{"compound": "Ti3Se3S", "space_group": "#8", "method": "r2SCAN+rVV10", "magnetic moment [μB/atom]": 0.0}
{"compound": "PbTiTeO6", "space_group": "#163", "method": "DD-r2SCANH with spin-orbit coupling", "excess of the least direct gap over the band gap by DD-r2SCANH [eV]": 0.00}
{"compound": "gurimite (Ba3V2O8)", "system": "(0001) surface", "method": "the study of adsorption in HSE06+D4 (starting from r2SCAN's structures)", "adsorption energy of OH by HSE06+D4 [eV]": 2.12}
{"compound": "Ruddlesden-Popper Ba2ZrO4", "space_group": "I4/mmm", "system": "K on Ba's site", "method": "r2SCAN, against HSE06's band edges", "defect's deepest level, from the nearer band edge [eV]": 0.77, "defect's acceptor level, above the valence-band top [eV]": 0.77}
{"compound": "intermetallic NiOs", "space_group": "#123", "method": "r2SCAN meta-GGA", "bulk modulus [GPa]": 324}
{"compound": "CaIrSi2 (calcium iridium silicide)", "space_group": "#63", "system": "(001) surface", "method": "r2SCAN meta-GGA", "work function [eV]": 4.0}
{"compound": "Pd3Se2 (palladium selenide)", "space_group": "#155", "system": "(10-11) surface", "method": "r2SCAN meta-GGA", "adsorption energy of O by r2SCAN [eV]": 2.15, "adsorption energy of OH by r2SCAN [eV]": 0.81, "adsorption energy of O less that of OH by r2SCAN [eV]": 1.35}
{"compound": "La2(CN2)3(10-1) surface", "space_group": "#15", "method": "r2SCAN meta-GGA", "surface energy [J/m2]": 0.7}
{"compound": "CeRhSb (cerium rhodium antimonide)", "space_group": "#62", "method": "r2SCAN+rVV10", "bulk modulus [GPa]": 104}
{"compound": "cubic SrZrO3(110) surface", "method": "r2SCAN+rVV10", "remark": "may be polar", "surface energy [J/m2]": 3.8}
{"compound": "TlCa7Ag16Se16 (thallium calcium silver selenide)", "space_group": "#164", "method": "r2SCANh", "formation energy [eV/atom]": -0.9}
{"compound": "intermetallic MnPt2Al4", "space_group": "#123", "method": "r2SCAN meta-GGA", "largest atomic moment [μB]": 3.68, "magnetisation [T]": 0.41, "size of the spin polarisation at Fermi level [%]": 19, "lead of parallel spins over the best other order [meV per magnetic atom]": 8}
{"compound": "Na2HgSiTe4", "space_group": "#121", "method": "the study of doping limits (r2SCAN+rVV10, against HSE06's band edges)", "n-type doping limit below the conduction-band bottom [eV]": 0.04}
{"compound": "NaRe2O6 (sodium rhenium oxide)", "space_group": "#225", "method": "DFT (PBEsol)", "magnetic moment [μB/atom]": 0.0}
{"compound": "BeGeP2", "space_group": "I-42d", "method": "an optimally tuned hybrid with spin-orbit coupling", "theoretical band gap [eV]": 1.6}
{"compound": "Ti7VO16 (titanium vanadium oxide)", "space_group": "#71", "method": "r2SCANh", "volume [Å³/atom]": 10}
{"compound": "Sc2BiTe (scandium bismuth telluride)", "space_group": "#57", "method": "r2SCAN meta-GGA", "magnetic moment [μB/atom]": 0.0}
{"compound": "Mn4Co11Ge5 (manganese cobalt germanide)", "space_group": "#166", "method": "r2SCAN meta-GGA", "volume [Å³/atom]": 12}
{"compound": "Ga4GeS4", "space_group": "#205", "method": "r2SCAN meta-GGA", "volume [Å³/atom]": 21}
{"compound": "YLF (LiYF4)", "method": "r2SCAN meta-GGA", "magnetic moment [μB/atom]": 0.0}
{"compound": "intermetallic OsCu48Sn15", "space_group": "#42", "method": "r2SCAN meta-GGA", "bulk modulus [GPa]": 125}
{"compound": "intermetallic Sc8CoZn2", "space_group": "#12", "method": "r2SCAN meta-GGA", "bulk modulus [GPa]": 68}
{"compound": "intermetallic ZrMn6GaSn5", "space_group": "#187", "method": "r2SCAN meta-GGA", "largest atomic moment [μB]": 3.52, "magnetisation [T]": 0.00, "size of the spin polarisation at Fermi level [%]": 0.00, "lead of parallel spins over the best other order [meV per magnetic atom]": -11}
{"compound": "ZnTi3N2 (zinc titanium nitride)", "space_group": "#194", "system": "isolated S impurity", "method": "r2SCAN meta-GGA", "heat of solution of S on N's site [eV]": -0.56, "heat of solution of S on N's site at saturation [eV]": 2.22, "change of volume by one atom of S on N's site [Å³]": 9.2}
{"compound": "intermetallic MnPt4Cu3(114) surface", "space_group": "#139", "system": "slab: large", "method": "learned potential, on a structure that it relaxed and DFT didn't", "adsorption energy of F by a learned potential, on a structure that it relaxed and DFT didn't [eV]": -0.03, "adsorption energy of H2O by a learned potential, on a structure that it relaxed and DFT didn't [eV]": -0.59, "adsorption energy of F less that of H2O by a learned potential, on a structure that it relaxed and DFT didn't [eV]": 0.56}
{"compound": "FeCo3Ge (iron cobalt germanide)", "space_group": "#63", "system": "(151) surface", "method": "r2SCAN meta-GGA", "surface energy [J/m2]": 2.0}
{"compound": "Gd3Ni2Si2N3", "space_group": "#139", "system": "neutral vacancy on the N sublattice (VN)", "method": "r2SCAN meta-GGA", "change of the net moment by a vacancy [μB]": 0.64}
{"compound": "Ba3NiO4 (barium nickel oxide)", "space_group": "#167", "method": "r2SCAN meta-GGA", "volume [Å³/atom]": 18}
{"compound": "YWC2 (yttrium tungsten carbide)", "space_group": "#62", "method": "r2SCAN meta-GGA", "surface energy of the lowest termination of the easiest face [J/m²]": 1.34, "work function of the lowest termination of the easiest face [eV]": 3.11}
{"compound": "Nd4TiSn3O14 (neodymium titanium tin oxide)", "space_group": "#166", "method": "r2SCAN meta-GGA", "shear modulus [GPa]": 96, "Young's modulus [GPa]": 246}
{"compound": "LaMn2Si2", "space_group": "I4/mmm", "system": "(103) surface, slab: large", "method": "BEEF-vdW, on RPBE's structures", "adsorption energy of O by BEEF-vdW [eV]": -1.89}
{"compound": "Ge3SiTe4", "space_group": "#31", "method": "a search for surface states (r2SCAN+rVV10)", "remark": "may differ on a face or cut of like energy; a narrow gap among heavy atoms, without spin-orbit coupling", "theoretical reach of empty surface states into the gap [eV]": 0.00, "theoretical reach of filled surface states into the gap [eV]": 0.00, "theoretical part of the gap that surface states fill [eV]": 0.00}